Calculated properties

the gas-phase abstraction Pt(CH3)2(CO)2 + H → Pt(CH2)(CH3)(CO)2 + H2 was studied in ωB97M-V//ωB97X-D3(BJ) (remark: this method missed its lab check on transition metals' reaction enthalpies), where its ΔH_rxn at 298 K equals -22.4 kJ/mol, its reaction Gibbs energy Δ_rG at 100 °C and 1 bar equals -28.4 kJ/mol, its reaction Gibbs energy Δ_rG at 200 °C and 1 bar equals -30.5 kJ/mol, its reaction Gibbs energy Δ_rG at 300 °C and 1 bar equals -32.8 kJ/mol and its reaction Gibbs energy Δ_rG at 400 °C and 1 bar equals -35.2 kJ/mol.
An O atom (neighbours Zn at 1.86 Å (which has 3 O), Ga at 1.87 Å (4 O), Ga at 1.91 Å (4 O); 2.46 Å from the defect) at an O vacancy (charge 0; the missing O was bonded to 2 Ga and 2 Zn; nearest metals Ga at 1.4 Å, Zn at 1.6 Å, Zn at 2.3 Å, Ga at 2.4 Å and Zn at 3.5 Å) in amorphous InGaZnO4 (1 eV broadening, energy scale calibrated to ZnO's measured peak) was studied in r2SCAN with a full core hole (remark: not checked against measurements; a learned potential made the glass), where its oxygen K-edge photoabsorption cross section at peak 1 of 4 equals 1.24 Mb, its O K-edge XANES peak height (absolute cross section, 2nd of 4 peaks) equals 1.09 Mb, its O K-edge XANES peak cross-section (peak 3 of 4) equals 0.63 Mb and its maximum cross-section of the 4th of 4 peaks in the O K-edge absorption spectrum equals 0.45 Mb.
Within a collision-limit estimate on r2SCAN-D4//PBE0-D3(BJ), the gas-phase reaction CoCp(cod) → Co(cod) + Cp (cod: 1,5-cyclooctadiene) (remark: not checked against measurements) is found to have a log10(k∞,max/s⁻¹) at 200 °C of -22.9, a log10(k∞,max/s⁻¹) at 300 °C of -15.2 and a log10(k∞,max/s⁻¹) at 400 °C of -9.9.
non-polar orthorhombic (Pbcn) Hf0.5Zr0.5O2 where W fills 12.5% and charge-compensating vacancies fill 6.25% of the cation sites (0 GPa, Zr14Hf12W4O64 quasirandom supercell, single configuration) was studied in r2SCAN+rVV10 (remark: not checked against measurements; the polar phase is strongly distorted), where its energy above the polar orthorhombic phase (Pca2_1) equals -8.3 meV per formula unit.